Computed values

Within transition-state theory on r2SCAN+rVV10, the reaction Ru(tmm)(CO)3 → Ru(tmm)(CO)2* + CO (Ru(tmm)(CO)3 = tricarbonyl(trimethylenemethane)ruthenium) on hydroxylated rutile SnO2(110), with 4.7 terminal OH and 4.7 bridging OH per nm² (1.29 nm² cell, gas at 10 Pa) (remark: not checked against measurements; sensitive to the slab's thickness; with estimated vibrations) is found to have an Arrhenius-form activation energy for release of the gaseous product from the surface at 250 °C of 0.17 eV, a log10 of the prefactor of desorption of the gaseous product in s⁻¹ at 250 °C of 13.2 and a 250 °C desorption rate constant of the gaseous product, as log10(k/s⁻¹) of 11.5.
Within transition-state theory on r2SCAN+rVV10, the reaction Ru(cymene)(chd·H)* + H2 → Ru(chd·H)(H2)* + cymene (with further changes of bonds) on amorphous SiO2 with 4.1 OH per nm², carrying the product of O-H* + Ru(cymene)(chd) → O-Ru(cymene)(chd·H)* (1.45 nm² cell, gas at 10 Pa) (remark: not checked against measurements; one patch of a glass that a learned potential made; other bonds change too; the precursor's own reaction is doubtful; the slab has a lower form; with estimated vibrations) is found to have an Arrhenius-form activation energy for release of the gaseous product from the surface at 250 °C of 0.79 eV, a log10 of the prefactor of desorption of the gaseous product in s⁻¹ at 250 °C of 17.6 and a 250 °C desorption rate constant of the gaseous product, as log10(k/s⁻¹) of 10.0.
Within transition-state theory on optB88-vdW//r2SCAN+rVV10, the reaction C5H7N2* + H2 → IMe + H* at a full inhibitor layer of 1,3-dimethylimidazol-2-ylidene (bound by IMe → C5H7N2* + ½ H2; 3.4 per nm²) on bare W(110) (1.48 nm² cell, gas at 10 Pa) (remark: r2SCAN+rVV10 missed its lab check on layers' densities and losses) is found to have an Arrhenius-form activation energy for release of the gaseous product from the surface at 250 °C of 1.78 eV and a 250 °C desorption rate constant of the gaseous product, as log10(k/s⁻¹) of 1.8.
Within transition-state theory on HSE06-D3(BJ)//r2SCAN+rVV10, the reaction C4H9S* + H* → BuSH at a full inhibitor layer of butanethiol (bound by BuSH + OH* → C4H9S* + H2O; 3.8 per nm²) on OH-covered m-HfO2(-111) (terminal hydroxyls: 2.3 nm⁻², bridging hydroxyls: 2.3 nm⁻²) (in-plane cell area 1.31 nm²) (remark: r2SCAN+rVV10 missed its lab check on layers' densities and losses) is found to have an Arrhenius-form activation energy for release of the gaseous product from the surface at 250 °C of 1.29 eV and a 250 °C desorption rate constant of the gaseous product, as log10(k/s⁻¹) of 5.6.
Within transition-state theory on HSE06-D3(BJ)//r2SCAN+rVV10, the reaction Ru(dmpd)* + H2 → RuH* + Hdmpd on AlN(0001), with NH2 on three in four of the top Al atoms and NH3 on the rest, carrying the product of N-H* + Ru(dmpd)2 → N-Ru(dmpd)* + Hdmpd (1.00 nm² periodic slab, gas held at 10 Pa) (remark: not checked against measurements; a structure isn't fully relaxed; the polar slab has an unscreened field; the precursor's own reaction is doubtful; the reference surface relaxed to a lower form) is found to have an Arrhenius-form activation energy for release of the gaseous product from the surface at 250 °C of 2.27 eV and a 250 °C desorption rate constant of the gaseous product, as log10(k/s⁻¹) of -2.5.
Within transition-state theory on rev-vdW-DF2//r2SCAN+rVV10, the reaction Co(C5H5)* + H2 → CoH* + CpH on amorphous Si3N4 with 4.3 NH2 and 4.3 NH per nm², carrying the product of N-H* + CoCp2 → N-Co(C5H5)* + CpH (1.16 nm² periodic slab, gas held at 10 Pa) (remark: not checked against measurements; its edge-sharing tetrahedra may be unusually reactive; one patch of a glass that a learned potential made; the precursor's own reaction is doubtful; the reference surface relaxed to a lower form; the slab has a lower form) is found to have an Arrhenius-form activation energy for release of the gaseous product from the surface at 250 °C of 1.01 eV, a 250 °C desorption rate constant of the gaseous product, as log10(k/s⁻¹) of 7.5 and a log10 of the reactive sticking coefficient at 250 °C of -12.6.
Within transition-state theory on rev-vdW-DF2//r2SCAN+rVV10, the reaction [C2H3O2]* + Ru(acac)2(CO)2 → [C2H3O2]Ru(acac)2(CO)* + CO (Ru(acac)2(CO)2 = bis(acetylacetonato)dicarbonylruthenium) at a full inhibitor layer of acetic acid (bound by AcOH → C2H3O2* + ½ H2; 7.6 per nm²), less one molecule per cell, on clean Ru(0001) (1.57 nm² periodic slab, gas held at 10 Pa) (remark: not checked against measurements; the separated products may be too high; with estimated vibrations) is found to have an Arrhenius-form activation energy for release of the gaseous product from the surface at 250 °C of 0.28 eV and a 250 °C desorption rate constant of the gaseous product, as log10(k/s⁻¹) of 12.7.
The reaction Ru(dmbd)(CO)3 → Ru(dmbd)(CO)2* + CO (Ru(dmbd)(CO)3 = tricarbonyl(2,3-dimethylbutadiene)ruthenium) on TiN(111) capped with a complete NH layer in place of the next N layer (0.93 nm² periodic slab, gas held at 10 Pa) was studied in transition-state theory on r2SCAN+rVV10 (remark: not checked against measurements; a product has no bond to the surface, and might desorb), where its Arrhenius-form activation energy for release of the gaseous product from the surface at 250 °C equals 0.12 eV, its log10 of the prefactor of desorption of the gaseous product in s⁻¹ at 250 °C equals 13.8 and its 250 °C desorption rate constant of the gaseous product, as log10(k/s⁻¹) equals 12.6.
The reaction Mo(cht)(CO)3 → C10H7MoO3* + H* (by C-H scission, and then H2O leaves to the gas, taking the surface's OH with it; Mo(cht)(CO)3 = tricarbonyl(cycloheptatriene)molybdenum) on wurtzite CoO(0001) with 5.7 bridging OH per nm² (a model of native cobalt oxide) (1.40 nm² periodic slab, gas held at 10 Pa) was studied in transition-state theory on optB88-vdW//r2SCAN+rVV10 (remark: not checked against measurements; this method nearly closes the oxide's gap), where its Arrhenius-form activation energy for release of the gaseous product from the surface at 250 °C equals 0.74 eV and its 250 °C desorption rate constant of the gaseous product, as log10(k/s⁻¹) equals 9.2.
Within transition-state theory on optB88-vdW//r2SCAN+rVV10, the reaction [C6H6N]* + Ru(tmm)(CO)3 → [C6H6N]Ru(tmm)(CO)2* + CO (Ru(tmm)(CO)3 = tricarbonyl(trimethylenemethane)ruthenium) at a full inhibitor layer of aniline (bound by aniline → C6H6N* + ½ H2; 3.0 per nm²), less one molecule per cell, on bare Rh(111) (0.99 nm² cell, gas at 10 Pa) (remark: not checked against measurements; its electronic state is in doubt; r2SCAN+rVV10's magnetism here may be an artefact; with estimated vibrations) is found to have an Arrhenius-form activation energy for release of the gaseous product from the surface at 250 °C of 1.76 eV and a 250 °C desorption rate constant of the gaseous product, as log10(k/s⁻¹) of -1.2.
The reaction [C3H7O]* + Hf(NMe2)4 → NMe2* + [C3H7O]Hf(NMe2)3 (Hf(NMe2)4 = tetrakis(dimethylamido)hafnium) at a full inhibitor layer of isopropanol (bound by iPrOH → C3H7O* + ½ H2; 3.4 per nm²), less one molecule per cell, on clean Cu(111) (1.48 nm² periodic slab, gas held at 10 Pa) was studied in transition-state theory on optB88-vdW//r2SCAN+rVV10 (remark: not checked against measurements; with estimated vibrations), where its Arrhenius-form activation energy for release of the gaseous product from the surface at 250 °C equals 1.20 eV and its 250 °C desorption rate constant of the gaseous product, as log10(k/s⁻¹) equals 9.9.
Within transition-state theory on HSE06-D3(BJ)//r2SCAN+rVV10, the reaction [C6H6N]* + MoCl5 → Cl* + [C6H6N]MoCl4 at a full inhibitor layer of aniline (bound by aniline + OH* → C6H6N* + H2O; 4.9 per nm²), less one molecule per cell, on wurtzite ZnO(0001) surface hydroxylated with 5.6 OH/nm² at bridging sites (1.44 nm² periodic slab, gas held at 10 Pa) (remark: not checked against measurements; in the adsorbed product the ligand only bridges to the surface; its electronic state is in doubt; other bonds change too; the polar slab has an unscreened field; the reference layer relaxed to a lower form; with estimated vibrations) is found to have an Arrhenius-form activation energy for release of the gaseous product from the surface at 400 °C of 1.72 eV and a 400 °C desorption rate constant of the gaseous product, as log10(k/s⁻¹) of 6.0.
The reaction N-H* + MoOCl4 → N-MoOCl3* + HCl on (NH2 + H)/Si(100)-(2×1) (1 NH2 and 1 H per dimer, all NH2 on the same side of the row) (1.18 nm² periodic slab, gas held at 10 Pa) was studied in transition-state theory on optB88-vdW//r2SCAN+rVV10 (remark: not checked against measurements; the adsorbed by-product has given its proton to another atom), where its Arrhenius-form activation energy for release of the gaseous product from the surface at 250 °C equals 1.05 eV and its 250 °C desorption rate constant of the gaseous product, as log10(k/s⁻¹) equals 6.9.
The reaction F* + MoCl5 → Cl* + MoFCl4 on amorphous Al2O3 with 7.2 F per nm² (1.11 nm² cell, gas at 10 Pa) was studied in transition-state theory on optB88-vdW//r2SCAN+rVV10 (remark: not checked against measurements; one patch of a glass that a learned potential made; other bonds change too; the slab has a lower form; with estimated vibrations), where its Arrhenius-form activation energy for release of the gaseous product from the surface at 250 °C equals 2.55 eV and its 250 °C desorption rate constant of the gaseous product, as log10(k/s⁻¹) equals -7.5.
The reaction C8H17S* + H2 → OctSH + H* at a full inhibitor layer of 1-octanethiol (bound by OctSH → C8H17S* + ½ H2; 5.9 per nm²) on bare Mo(110) (1.54 nm² cell, gas at 10 Pa) was studied in transition-state theory on rev-vdW-DF2//r2SCAN+rVV10 (remark: r2SCAN+rVV10 missed its lab check on layers' densities and losses), where its Arrhenius-form activation energy for release of the gaseous product from the surface at 250 °C equals 2.31 eV and its 250 °C desorption rate constant of the gaseous product, as log10(k/s⁻¹) equals -1.0.
Within transition-state theory on r2SCAN+rVV10, the reaction C4H10O3P* + H2O → BuPO3H2 + OH* at a full inhibitor layer of butylphosphonic acid (bound by BuPO3H2 → PC4H10O3* + ½ H2; 4.8 per nm²) on bare Pt(111) (1.67 nm² cell, gas at 10 Pa) (remark: this method missed its lab check on layers' densities and losses; other bonds change too) is found to have an Arrhenius-form activation energy for release of the gaseous product from the surface at 250 °C of 1.71 eV, a log10 of the prefactor of desorption of the gaseous product in s⁻¹ at 250 °C of 20.7 and a 250 °C desorption rate constant of the gaseous product, as log10(k/s⁻¹) of 4.3.
The reaction O-H* + MoF6 → O-MoF5* + HF on Si0.5Ge0.5(100) carrying OH on the Si and H on the Ge of each dimer, alternately on either side of the row (1.22 nm² periodic slab, gas held at 10 Pa) was studied in transition-state theory on r2SCAN+rVV10 (remark: not checked against measurements; one random arrangement of the alloy), where its Arrhenius-form activation energy for release of the gaseous product from the surface at 250 °C equals 0.31 eV, its log10 of the prefactor of desorption of the gaseous product in s⁻¹ at 250 °C equals 15.4 and its 250 °C desorption rate constant of the gaseous product, as log10(k/s⁻¹) equals 12.4.
Within transition-state theory on HSE06-D3(BJ)//r2SCAN+rVV10, the reaction Ru(EtCp)2 → C14H17Ru* + H* (by C-H scission, and then H2O leaves to the gas; Ru(EtCp)2 = bis(ethylcyclopentadienyl)ruthenium) at a full inhibitor layer of 3-hexyne (bound by hexyne + H* → C6H11*; 2.7 per nm²), less one molecule per cell, on a-MoO3 with 4.1 OH/nm² (Mo native oxide model) (1.46 nm² periodic slab, gas held at 10 Pa) (remark: not checked against measurements; one patch of a glass that a learned potential made; with estimated vibrations) is found to have an Arrhenius-form activation energy for release of the gaseous product from the surface at 250 °C of 0.64 eV and a 250 °C desorption rate constant of the gaseous product, as log10(k/s⁻¹) of 6.4.
Within transition-state theory on rev-vdW-DF2//r2SCAN+rVV10, the reaction [C4H9S]* + Hf(NMe2)4 → NMe2* + [C4H9S]Hf(NMe2)3 (Hf(NMe2)4 = tetrakis(dimethylamido)hafnium) at a full inhibitor layer of butanethiol (bound by BuSH → C4H9S* + ½ H2; 6.5 per nm²) on bare NiAl(110) (0.92 nm² cell, gas at 10 Pa) (remark: not checked against measurements; a surface atom is drawn up, over an unknown barrier; the separated products may be too high; with estimated vibrations) is found to have an Arrhenius-form activation energy for release of the gaseous product from the surface at 250 °C of 1.08 eV and a 250 °C desorption rate constant of the gaseous product, as log10(k/s⁻¹) of 12.6.